Calculations on Zn3HgS4 (Pmm2) with DFT-HSE06 yield a crystal density of 5.115 g/cm3, an avg. NN distance rNN of 2.374 Å, a lattice parameter a of 3.906 Å, a unit-cell parameter b of 7.853 Å, a lattice parameter c of 5.556 Å and a mean bond length between the Zn site and its 4 nearest neighbours of 2.359 Å. With r2SCAN+rVV10, we obtain for Ta4WSSe9 (R3m) a crystal density of 8.459 g/cm3, an avg. NN distance rNN of 2.564 Å, a lattice parameter a of 3.411 Å, a lattice parameter c of 96.47 Å and a mean bond length between the W site and its 6 nearest neighbours of 2.553 Å. With DFT-r2SCAN, we obtain for BaSrAu2S2Br2 (P4mm) a crystal density of 6.322 g/cm3, an avg. NN distance rNN of 2.854 Å, a lattice parameter a of 5.119 Å, a lattice parameter c of 8.448 Å and a mean bond length between the Br site and its 8 nearest neighbours of 3.396 Å. Calculations on AgZnSeH (R-3m) with DFT-HSE06 yield a crystal density of 6.081 g/cm3, an avg. NN distance rNN of 2.106 Å, a lattice parameter a of 3.860 Å, a lattice parameter c of 32.16 Å and a mean bond length between the Ag site and its 6 nearest neighbours of 2.636 Å. With DFT-r2SCAN, we obtain for LaMoAl4 (Pmma) a crystal density of 4.769 g/cm3, an avg. NN distance rNN of 2.696 Å, a lattice parameter a of 8.351 Å, a unit-cell parameter b of 3.889 Å, a lattice parameter c of 7.350 Å and a mean bond length between the Mo site and its 8 nearest neighbours of 2.631 Å. With DFT-HSE06, we obtain for Ag3SO4F (P-43m) (-2.4% biaxial strain parallel to (001)) a crystal density of 5.721 g/cm3, an avg. NN distance rNN of 1.909 Å, a minimum distance from F to its nearest neighbors of 2.462 Å, a longest center-to-vertex distance in the F coordination polyhedron of 2.890 Å and an out-of-plane strain normal to (001) of 4.044 %. Calculations on C14H12N2Se4 (P-1) with r2SCAN+D3(BJ) yield a crystal density of 2.502 g/cm3, an avg. NN distance rNN of 1.214 Å, a lattice parameter a of 3.148 Å, a unit-cell parameter b of 9.327 Å, a lattice parameter c of 12.67 Å and an average distance from the Se site to the atoms in its nearest-neighbour shell of 1.876 Å. With r2SCAN+rVV10, we obtain for TiVS3Se (Pm) a crystal density of 3.955 g/cm3, an avg. NN distance rNN of 2.398 Å, a lattice parameter a of 5.836 Å, a unit-cell parameter b of 3.350 Å, a lattice parameter c of 5.883 Å and a conventional unit-cell parameter β of 90.42 deg. With DFT-PBEsol, we obtain for CoRh6Ni (I4/mmm) a crystal density of 11.88 g/cm3, an avg. NN distance rNN of 2.624 Å, a lattice parameter a of 7.435 Å, a lattice parameter c of 7.437 Å and a mean bond length between the Ni site and its 12 nearest neighbours of 2.631 Å. Calculations on GdO2 (Fm-3m) with DFT-PBEsol yield a crystal density of 8.065 g/cm3, an avg. NN distance rNN of 2.330 Å, a lattice parameter a of 5.382 Å and a minimum nearest-neighbour distance for Gd of 2.330 Å. With DFT-PBEsol, we obtain for Fe5NiPt6 (Immm) (remark: not the ground state) a crystal density of 15.65 g/cm3, an avg. NN distance rNN of 2.642 Å, a lattice parameter a of 3.804 Å, a unit-cell parameter b of 7.378 Å, a lattice parameter c of 11.41 Å and a mean bond length between the Ni site and its 12 nearest neighbours of 2.662 Å. With DFT-r2SCAN, we obtain for Cu2RhAl3 (P4/mmm) a crystal density of 6.601 g/cm3, an avg. NN distance rNN of 2.563 Å, a lattice parameter a of 2.991 Å, a lattice parameter c of 8.746 Å and a mean bond length between the Cu site and its 8 nearest neighbours of 2.569 Å.